1. reaction of In(CH3O)2F with CH3OH to form In(CH3O)3 and HF in the gas phase: ωB97X-D3(BJ) distance between the newly bonded In and O atoms in the first product 1.97 Å, first-product Mayer bond order for the newly created In–O bond 0.96, Hirshfeld partial charge on the In atom of the first product 0.81 e, distance between the newly bonded H and F atoms in the second product 0.93 Å, H–F Mayer bond order in the second product (new bond) 0.97